Simulation summary

formula; symmetry; system; theory; remark; result; measured
Ca5Zn4Ga(101) surface; P4/mmm; 14.2 Å thick layer; PET-OMat-S (machine-learned potential); -; surface energy 0.71 J/m2; -
In5AsP3Sb; P1; -; r²SCAN; -; "density ρ 5.130 g/cm³; average nearest-neighbor distance 2.595 Å; lattice parameter a 6.075 Å; lattice parameter b 7.427 Å; c 7.437 Å; average nearest-neighbor distance around As (CN = 4) 2.647 Å"; -
Co2AlSi(110) surface; Fm-3m; 3.9 Å thick layer; r²SCAN; doubtful; work function 4.75 eV; -
Ba2AgGa3; Fmmm; K substituting for Ba (next to 2 Ag and 10 Ga), 1 in 8; GGA-PBEsol; -; DOS within ~0.4 eV of EF 0.721 states/eV per atom; -
Ni6CoPt; P-6m2; -; r2SCAN+rVV10; doubtful: it includes the strain energy of another functional's geometry; E_mix (ref. Ni3Pt and Ni3Co, both P63/mmc) 26.5 meV per atom; -
Mo2ReS5Te; Cm; Bi incorporated on the Te sublattice (BiTe), 1 in every 4 substituted; r2SCAN+SOC; -; DOS within ~0.4 eV of EF 0.257 states/eV per atom; -
chalcopyrite CuInSe2; -; Bi incorporated on the In sublattice (BiIn), 1 in every 8 substituted; PET-MAD-S 1.6 (machine-learned potential); -; substitutional energy 1.64 eV; -
A-type Y2O3; -; Nb incorporated on the Y sublattice (NbY), 1 in every 18 substituted; GGA-PBEsol; -; "calculated largest energy gap near the Fermi level 3.211 eV; calculated occupied-unoccupied gap 0.621 eV"; undoped Y2O3 (Ia-3): band gap 5.7 eV
Ru3PtGeSi3; -; (110)-oriented film, ~11 Å thick, outermost Si replaced by Pb; HSE; -; work function 3.93 eV; -
Fe6CoPt2Ni; P4mm; -; HSE; doubtful: it includes the strain energy of another functional's geometry; ΔHf -0.32 eV per atom; -
Nb4Ir3Rh; Pmmm; neutral vacant Ir site (VIr) (next to 2 Ir, 8 Nb and 2 Rh), pure-element reservoirs, 32-atom supercell; PET-OMAD-S (machine-learned potential); -; E_f 3.15 eV; -
W2SO5; P4mm; -; PET-OMAD-S (machine-learned potential); -; "modulus of rigidity (Hill average) 39.37 GPa; isotropic Young's modulus in the Voigt–Reuss–Hill (VRH) scheme 93.40 GPa; highest phonon frequency at q = 0 for the cell used in the calculation 1032 cm^-1; νH 0.186"; -
Ga8Al3; C2/m; -; r²SCAN; -; volume 17.1 Å3/atom; -
Hf3ZrC2N2; R3m; -; r2SCAN+D3(BJ); -; DOS within ~0.4 eV of EF 0.218 states/eV per atom; -
InGa2Al3P6; P-4m2; Ni incorporated on the Ga sublattice (NiGa), 1 in every 4 substituted; HSE; -; "calculated largest energy gap near the Fermi level 0.794 eV; calculated occupied-unoccupied gap 0.000 eV"; -
RbKC2O2; Cmcm; -; GGA-PBEsol; -; ΔHf -0.86 eV per atom; -
Sb4Se3Te3(010) surface; Immm; 6.0 Å thick layer; DFT-LDA; -; work function 4.28 eV; -
TaNb2Ge6; C222; -; r2SCAN+D3(BJ); doubtful: it includes the strain energy of another functional's geometry; ΔHf -0.33 eV per atom; -
Cs4AgAuBi2; C2/m; -; PET-OMAD-S (machine-learned potential); -; volume 41.8 Å3/atom; -
TiIrCoSi; F-43m; -; SevenNet-0 (machine-learned potential); "not the ground state; without LO-TO splitting"; highest-frequency Γ mode without LO–TO splitting 239 cm^-1; -
MgYAl4(100) surface; Immm; 4.5 Å thick layer; r2SCAN+rVV10; -; surface energy 1.27 J/m2; -
VSb2Se4; C2/m; neutral vacant vanadium site (Va_V) (site 2 of 2), 28-site supercell; EV93; -; "M_tot per cell 6.991 μB; highest spin magnetic moment among all atomic sites 2.428 μB"; -
h-BN; P63/mmc; ultrathin sheet, 2 monolayers; HSEsol; -; ionisation energy 6.67 eV; -
Hf5C4N; C2/m; -; GAM; -; DOS within ~0.2 eV of EF 0.160 states/eV per atom; -